First-principles data

[hybrid DFT (HSE06)] Ge3 Se2 Sn2 Te3 (Imm2, no. 44), uniaxial strain ∥ [001]: +1.5%: calculated band-gap energy = 0.17 eV
[HSE06+D3(BJ)] C20H20F6O4PS12 (P-1), at 3 GPa: D(E) averaged from about 0.4 eV below to about 0.4 eV above EF = 0.051 states/eV per atom
[hybrid DFT (HSE06)] Hg1 In2 Pt3 (P4/mmm, no. 123) (remark: doubtful: it includes the strain energy of another functional's geometry): heat of formation = -0.43 eV/atom
[DFT (r2SCAN)] cubic perovskite TlNiF3 (remark: not the ground state): compression modulus = 91 GPa
[r2SCAN-L] Ge3 Pt2 (P63/mmc, no. 194): D(E) averaged from about 0.2 eV below to about 0.2 eV above EF = 0.390 states/eV per atom
[MACE-MPA-0 (machine-learned potential)] Br4 Cs2 F2 Mn1 (I4/mmm, no. 139): volume per atom = 34.5 Å3/atom
[optB88-vdW] Mo1 Ta5 W4 (P4/mmm, no. 123), uniaxial strain ∥ [110]: -3%: D(E) averaged from about 0.2 eV below to about 0.2 eV above EF = 0.641 states/eV per atom
[DFT (r2SCAN)] Au2 Cu1 In1 (P4/mmm, no. 123) (remark: doubtful: two programs disagree under PBEsol): optical reflectivity at a wavelength of 589 nm = 70.03 %, extinction coefficient at 589 nm = 3.879, refractive index at a wavelength of 193 nm = 1.265
[DFT-PBEsol] Ga3 Mg2 Os1 (R-3m, no. 166): heat of formation = -0.20 eV/atom
[MACE-MPA-0 (machine-learned potential)] Ba2ScBiO6 (Fm-3m): heat of formation = -2.56 eV/atom
[SG4] S1 Se3 Zn4 (Amm2, no. 38): calculated band-gap energy = 1.30 eV
[hybrid DFT (HSE06)] Co1 Mg1 Mn2 (F-43m, no. 216) (remark: not the ground state): total magnetic moment per atom = 2.54 Bohr magnetons per atom
[DFT-PBEsol] Co2 O6 Pd1 Rh1 (R3, no. 146), 50% unlike-species pairs, R3 ordering: mass density = 7.356 g cm⁻³, mean NN distance = 1.930 Å, lattice parameter a = 4.952 Å, cell length c = 26.99 Å
[MACE-MPA-0 (machine-learned potential)] Cl3 Cs1 Ga1 (Pm-3m, no. 221) (remark: without LO-TO splitting): highest phonon wavenumber at q = 0 (without LO–TO splitting) = 155 cm-1
[r2SCAN+D3(BJ)] α-SnO (P4/nmm, no. 129), uniaxial strain ∥ [110]: -1.2%: D(E) averaged from about 0.2 eV below to about 0.2 eV above EF = 0.033 states/eV per atom, strain energy Es = 1.535 meV per atom, σ_uniaxial (tensile > 0) = -2.324 GPa
[DFT-PBEsol] Al3 As1 In1 P1 Sb2 (I212121, no. 24): electron effective mass m* = 0.12 m_0